RPBE run on a 4-atom Nb cluster on TiN(111), with a full layer of O in the places of the next N, unreacted with the surface (remark: the same calculation in r2SCAN+rVV10 missed its lab check; rests on an intact structure that is metastable against reacting with the surface; an idealized termination; the flat form isn't level) finished: energy of the heaped or upright form relative to the flat-lying form = -1.18 eV
DFT-r2SCAN run on interstitial H close to the a-SiO2/(-201)-oriented β-Ga2O3 interface, 5.9 Å into the amorphous SiO2 from interface 2, bonded to 1 O at charge +1, bonded to 1 Si at charge -1, Fermi level at the VBM of β-Ga2O3, against H2 molecules (remark: one site in one model; not checked against measurements) finished: E_form(q = 0) = 2.25 eV
r²SCAN+rVV10 run on WSi2(110)/wz-Al0.86B0.14N(0001)/WSi2(110) stack in short circuit, 8 cation planes thick, ordered alloy with zigzag chains of the rarer cation, tetragonal WSi2 strained to fit the film, single domain, planes counted from the interface that the polarization points away from (remark: not checked against measurements; an interface reacted) finished: out-of-plane polar cation–anion displacement δz in cation plane 1 = 0.59 Å, out-of-plane polar cation–anion displacement δz in cation plane 2 = 0.54 Å, out-of-plane polar cation–anion displacement δz in cation plane 3 = 0.55 Å, out-of-plane polar cation–anion displacement δz in cation plane 4 = 0.55 Å, out-of-plane polar cation–anion displacement δz in cation plane 5 = 0.55 Å, out-of-plane polar cation–anion displacement δz in cation plane 6 = 0.55 Å
rev-vdW-DF2 run on one Pd atom filling a single Nb vacancy 1.2 Å beneath the Si-terminated (10-12) facet of NbSi2 (remark: this method missed its lab check on pure metals) finished: Pd-for-Nb substitution energy vs. solid palladium and niobium = 0.46 eV, segregation energy ΔE_seg referenced to a like site 4.1 Å beneath the surface (negative values favour this site) = -1.27 eV
r²SCAN+rVV10 run on chlorinated rutile TiO2(110), with 2.6 terminal Cl and 2.6 bridging Cl per nm², etch step *TiCl + *O + HF(g) + H2O(g) → *TiCl-F + *O-H + H2O(g) (HF splitting its H-F bond over TiCl and O, with H2O as the proton's relay), 1.15 nm² cell (remark: not checked against measurements; includes the strain of a crowded layer; other bonds change too; sensitive to the slab's thickness) finished: reaction energy from the separated reactants to the separated products = -1.31 eV
r²SCAN+rVV10 run on single Au adatom on hydroxylated α-Al2O3(0001), with 15.3 bridging OH per nm² finished: closest H separation at the diffusion saddle point (lowest-barrier hop) = 2.50 Å, height above the topmost atom of the clean surface at the saddle point of the lowest-barrier hop = 1.42 Å, Bader charge at the saddle point of the lowest-barrier hop = -0.08 e, abs(μ_spin) on the adatom (Hirshfeld, easiest-hop saddle) = 0.81 μ_B
ωB97M-V/SMD//B3LYP-D4 run on the aqueous cleavage of the Si-O bond of Si(OSiH3)(OH)2-OSiH3 (a cluster model of SiO2) by OH⁻, 4 further explicit waters, etchant at 1 mol/L, associative path (remark: this method missed its lab check) finished: activation free energy at 25 °C (largest rise from the reactants or any earlier minimum) = 63.6 kJ mol⁻¹, lg(k/s⁻¹) per bond from Eyring theory at 25 °C and c(etchant) = 1 mol/L = 1.6, log_10 of the per-bond second-order Eyring rate constant (M⁻¹ s⁻¹) at 25 °C in the dilute limit = 5.6
r²SCAN+rVV10//rev-vdW-DF2 run on RuOF4* → RuF4* + O* on Ru(0001) precovered with 5.9 CH3/nm², lateral cell area: 1.02 nm² (remark: the same calculation in rev-vdW-DF2 missed its lab check on clean surfaces' barriers; any barrier to entering the layer is left out) finished: transition-state energy relative to the gas-phase reactant = -4.90 eV
DFT-PBEsol run on superlattice of alternating (100) layers of anatase TiO2 and SnO2, 2 and 1 cation planes in turn, stress-free, space group Imma, the ideal anatase cell's axes (remark: not checked against measurements) finished: cell parameter a = 3.810 Å, lattice parameter b = 3.876 Å, lattice constant c = 9.884 Å, formula unit volume Vfu = 36.49 Å^3
r²SCAN+rVV10//rev-vdW-DF2 run on C2H5 adsorbed on Rh(111) precovered with 9.9 F per nm², 1.01 nm² cell (remark: the same calculation in rev-vdW-DF2 missed its lab check on clean surfaces; the slab's lower magnetic state isn't used) finished: ΔEf [CH4(g)/H2(g) reference] = 0.85 eV, coverage-induced change in adsorption energy from the clean surface (positive if weaker) = -0.10 eV
DFT-r2SCAN run on amorphous In-Ga-Zn-O (In:Ga:Zn = 2:1:1), O atom (bonded to 2 In and 2 Zn; 3.29 Å from the defect) at an O vacancy with one H 2.6 Å away (charge -1; as H on metal; the missing O was bonded to 2 In and 2 Zn; the metals nearest to the vacant site are Zn at 1.6 Å, In at 1.9 Å, In at 2.1 Å, Zn at 2.5 Å and Zn at 3.5 Å) (remark: such values missed their lab check; a learned potential made the glass; metals trap two of the electrons, and in HSE06 such forms are almost never as stable as charge +1) finished: ¹⁷O quadrupolar coupling constant C_Q = 1.39 MHz, quadrupolar asymmetry = 0.76
DFT-r2SCAN run on Ir self-diffusion along the Σ11 (113)[1-10] symmetric tilt grain boundary in fcc Ir (remark: this method missed its lab check) finished: Q along [1-10] (formation + migration) = 2.58 eV, Q along [33-2] (formation + migration) = 3.81 eV, activation energy difference relative to bulk diffusion, along the easiest direction = -1.75 eV
DFT-r2SCAN run on zinc-blende GeSi, Cu_Si, ordered alloy, total magnetic moment 1 μB for q = -2 and 0 μB for q = -3 (remark: one charge would lose its carrier to a band; this method missed its lab check) finished: (-3/-2) thermodynamic transition level above the valence band edge = 0.87 eV, (-3/-2) thermodynamic transition level below the conduction band edge = -0.09 eV
r²SCAN+rVV10 run on otherwise H-covered 3C-SiC(001)-2×1, reaction C2H2(g) → C2H2* (addition to dangling bonds; one C atom bonds to the bare site) at a bare Si atom, a neighbouring Si bears H, 1.52 nm² cell finished: d(C–Si) at the TS (bond formed) = 2.72 Å, lower bound on the TS imaginary frequency = 203 cm^-1
r²SCAN+rVV10 run on S_O near the a-HfO2/monolayer MoS2 interface, 1.2 Å into the amorphous HfO2 from interface 1, at a site bonded to 3 Hf, Fermi level at the VBM of monolayer MoS2, against orthorhombic S8 and O2 molecules (remark: one site in one model; not checked against measurements) finished: E_form(q = 0) = 2.77 eV
harmonic transition-state theory on optB88-vdW//rev-vdW-DF2 run on reaction of surface-bound HfF4 with one hydrogen adatom to yield HfF3 and HF, both adsorbed, on the Si-terminated (210) face of HfSi (b axis shortest, a axis longest) (remark: the same calculation in rev-vdW-DF2 missed its lab check on barriers) finished: lg(kf/s⁻¹) at 200 °C, site-normalised, unit coverages = -10.0, lg(kf/s⁻¹) at 300 °C, site-normalised, unit coverages = -5.7, lg(kf/s⁻¹) at 400 °C, site-normalised, unit coverages = -2.6, log10 of the reverse reaction rate per site in s⁻¹ at unit coverages and 300 °C = 10.0
optB88-vdW//rev-vdW-DF2 run on SiH3SiH2SiH2 adsorbed on Si-terminated MnP-type RhSi(011) (axes b < a < c) precovered with 12.6 Si per nm², supercell area of 1.58 nm² (remark: the same calculation in rev-vdW-DF2 missed its lab check on clean surfaces; the search may have missed a lower arrangement of the layer) finished: ΔEf [SiH4(g)/H2(g) reference] = -0.87 eV, coverage-induced change in adsorption energy from the clean surface (positive if weaker) = 0.67 eV
HSE06 on r²SCAN+rVV10 geometries run on La-doped tetragonal (P42/nmc) Hf0.5Zr0.5O2 with La on 12.5% of cation sites and compensating vacancies on 3.12% of O sites, Hf14Zr14La4O62 SQS supercell, one configuration, matched to the polar phase's (001) plane at 0% biaxial strain, own lowest-energy orientation (remark: not checked against measurements; the tetragonal cell is distorted, and is tetragonal only on average) finished: HOMO offset relative to the polar Pca2_1 film, with levels aligned at the anions = 0.06 eV, CBM relative to the polar Pca21 film's CBM, anion-aligned = 0.21 eV
r²SCAN on r²SCAN+rVV10 geometries run on pristine copper (111) substrate, surface Cu atom (bonded to 9 Cu, and to C of the adsorbate; 0.1 Å above the adsorbate-free surface's top heavy atom) beside intact adsorbed (1,3-cyclohexadiene)(methylcyclopentadienyl)iridium, θ = 0.67 nm⁻² (remark: partly dissociated, with a bond stretched by over 18%) finished: ground-state Bader charge of Cu = 0.11 e, Bader charge on Cu in the core-hole state, including the charge of the hole = 0.60 e
DFT-r2SCAN run on Ta2N in P-31m, Bi on N's site, the lowest of the inequivalent sites (remark: not checked against measurements) finished: E_sol(Bi) vs. bulk Bi and N2 = 12.25 eV
DD-PBE0 on HSE06 geometries run on C-type O3Y2, F_O–Ca_Y center, charge +1, spin 1/2, on the Y site with 6 O at a mean 2.28 Å, about C1 symmetry, nucleus: O with 4 Y at 2.24 to 2.34 Å, 2.84 Å from the atom with the most spin finished: a_iso(¹⁷O) = -8.39 MHz, anisotropic ¹⁷O hyperfine coupling constant b (A∥ = a + 2b) = -11.2 MHz, net spin within the atom's Voronoi cell = 0.064 electrons
r²SCAN with semicore states run on amorphous In-Ga-Zn oxide (In:Ga:Zn = 1:3:2), O atom (bonded to 1 In, 1 Ga and 2 Zn at 1.86 to 2.27 Å), defect-free, quenched sample 8 (remark: such values missed their lab check; a learned potential made the glass) finished: ¹⁷O quadrupolar coupling constant C_Q = 2.39 MHz
PBEsol (partly with r²SCAN force constants) + T-matrix and Boltzmann transport run on monoclinic HfO2 in P21/c, Cu on Hf's site, charge -2, 1 unpaired electron, Cu relaxed off the site, no free-carrier scattering, 1e20 defects/cm³, averaged over directions (remark: the same calculation in r2SCAN missed its lab check on dopants that give free carriers; the defect's scattering is probably a little low; leaves out scattering by the defect's spin or reorientation; the host's anharmonic force constants fit less well than usual) finished: lattice thermal conductivity reduction at room temperature = 23 %, extra thermal resistivity at room temperature = 23 m K/kW
PBEsol ΔSCF on r²SCAN+rVV10 geometries run on pristine molybdenum (110) substrate, Ru atom (bonded to 5 C, and to 4 Mo of the surface) of intact adsorbed (benzene)(1,3-cyclohexadiene)ruthenium, θ = 0.89 nm⁻² (remark: not checked against measurements; partly dissociated, with a bond stretched by over 18%; less sure for a transition metal in a compound) finished: core-level Ru 3d5/2 binding-energy shift (relative to Ru bonded to 10 C in gaseous Ru(C6H6)(chd), after adding the adsorbate-free surface's work function) = -0.99 eV
rev-vdW-DF2 run on *CHOH → *HCO + *H on Mo5Si3(110) (Si-terminated) finished: transition-state O–H bond length for the bond being broken = 1.36 Å, ν‡ (magnitude of the imaginary frequency, fixed slab) = 1409 cm^-1, Q_ads^TS (Bader, net) = -1.23 e, change in forward activation energy on including zero-point energy = -0.19 eV
DFT-r2SCAN run on amorphous In-Ga-Zn-O (In:Ga:Zn = 1:4:1), O atom (bonded to 1 In, 1 Ga and 1 Zn; 2.68 Å from the defect) at interstitial H (charge -1; as a hydroxyl; nearest metals Ga at 2.4 Å, Ga at 2.7 Å, In at 2.8 Å, In at 3.0 Å and Ga at 3.1 Å) (remark: not checked against measurements; a learned potential made the glass; metals trap two of the electrons, and in HSE06 such forms are almost never as stable as charge +1; without the cell's charged background, about 0.2 eV higher per unit of positive charge; with the core hole its sign may differ) finished: initial-state O 1s core-level binding energy shift relative to the O average in the defect-free film = -0.63 eV, initial-state chemical shift of the O 1s XPS binding energy from the same atom's defect-free value = -0.21 eV
r²SCAN molecular dynamics run on NH2/NH-terminated amorphous Si3N4 after structural rearrangement, one impact of a neutral 25 eV Cl atom, 0 K slab, normal-incidence trajectory whose line lies 1.12 Å from N 4.2 Å under the top and 0.41 Å from Si 5.2 Å under the top (remark: one trajectory, not a mean; a learned potential made the glass) finished: largest depth attained by Cl along the inward normal from the uppermost host atom (negative above it) = 4.43 Å, projectile–H d_min over the whole run = 1.79 Å, projectile–N d_min over the whole run = 1.64 Å, projectile–Si d_min over the whole run = 1.63 Å, largest kinetic energy acquired by a recoiling Si atom of the target = 3.64 eV, largest kinetic energy acquired by a recoiling N atom of the target = 3.86 eV
DFT-HSE06 run on A-La2O3, V_La–Hf_La center, charge +1, spin 1/2, about C1 symmetry, nucleus: O with 1 O at 1.33 Å and 2 La at 2.63 to 2.79 Å, part of the defect and with the most spin (remark: a lower, rearranged state exists) finished: smallest-magnitude principal value of the ¹⁷O hyperfine tensor = 53.0 MHz, ¹⁷O HFC principal value Aii (second largest in magnitude) = 56.2 MHz, ¹⁷O HFC principal value Aii (greatest in magnitude) = -236 MHz, core-polarisation term of the isotropic ¹⁷O HFCC = 80.6 MHz
DFT-r2SCAN run on amorphous In-Ga oxide (In:Ga = 2:1), In atom (bonded to 5 O; 2.67 Å from the defect) at interstitial H (charge +1; as a hydroxyl; nearest metals Ga at 2.5 Å, In at 2.7 Å, In at 2.8 Å, Ga at 3.1 Å and In at 3.1 Å) (remark: such values missed their lab check, which had only other elements; a learned potential made the glass; includes a lasting rearrangement of the glass) finished: ¹¹⁵In NMR quadrupolar coupling parameter C_Q = 256 MHz, quadrupolar asymmetry = 0.46
r²SCAN+rVV10 on r²SCAN geometries run on AlN in P6_3mc, cleavage fracture on a (10-10) plane decorated with Te_N substitutional defects, B4 structure, planar density of tellurium atoms 1.62/nm², equivalent to 1 in 4 primitive cells of the plane, zero net cell charge, atomic layers 1.79 Å apart at the cleavage plane, each half ending in Al and N (remark: not checked against measurements) finished: change in the work of rigid separation from the pure host value, per tellurium atom = -4.97 eV, ideal cleavage strength (rigid separation, estimated at the opening where the r2SCAN stress peaks) = 38.8 GPa, relative change in maximum cleavage stress with respect to the pristine crystal, estimated at the separation where the r²SCAN traction peaks = -14.4 %
DFT-HSE06 run on OZn, Os_Zn, charge +1, spin 3/2, about Cs symmetry, nucleus: Zn with 4 O at 1.92 to 2.07 Å, 2.96 Å from the atom with the most spin, mean of 2 alike (remark: the ground state is unsure; the isotropic part lacks core polarization) finished: ⁶⁷Zn Fermi contact parameter a = 4.30 MHz, b(⁶⁷Zn) (hyperfine convention A∥ = a + 2b) = 0.17 MHz
DFT-r2SCAN run on S substituting for Ir at the Σ3 (112)[1-10] symmetric tilt grain boundary in IrAl with the CsCl structure, substitutional at the most compressed Ir site, one solute per 0.88 nm² (remark: not checked against measurements) finished: segregation energy relative to a substitutional site in bulk IrAl (negative = favorable segregation) = -0.54 eV